First-principles data

## C15b YbCu4In
r2SCAN results
electron occupation of the 5d subshell per ytterbium atom: 2.4
E_F-referenced center of mass of the occupied Yb 5d partial DOS: -3.55 eV
electron occupation of the 4f subshell per ytterbium atom: 13.7
E_F-referenced center of mass of the occupied Yb 4f partial DOS: -0.36 eV
electron occupation of the 3d subshell per copper atom: 9.7
E_F-referenced center of mass of the occupied Cu 3d partial DOS: -3.10 eV